Within hybrid DFT (HSE06), Cl at an O vacancy near the interface of a HfO$_{2}$/SiO$_{2}$ stack on Si(001) (d = 0.1 Å from interface 1 (upper Si(001)/a-SiO$_{2}$ interface) into amorphous SiO$_{2}$) (remark: one site in one model; the passivant doesn't stay bonded at the defect; its rebonding leaves an atom further out short of a bond) is found to have a total spin magnetisation in charge state 0 of 1 Bohr magnetons, a d(Cl–Si), shortest bond of the Cl atom, q = 0 of 2.130 Å, an atomic charge of Cl in the intrinsic atomic orbital basis, charge state 0 of -0.34 e and a Hirshfeld spin on the main spin-bearing atom, Si, q = 0 of 0.43 Bohr magnetons.